Calculated properties

Ag2Zn9Al [#123]; r2SCAN meta-GGA; field gradient Vzz (Ag): -0.68 ×10²¹ V/m²; field gradient's asymmetry (Ag): 0.00; field gradient Vzz (Al): 0.13 ×10²¹ V/m²; field gradient's asymmetry (Al): 0.00; quadrupole coupling size (Al): 0.466 MHz; highest NQR line (Al): 0.140 MHz